- GaAl2As3 (I-4m2): LDA cell volume per atom 22.4 Å^3/atom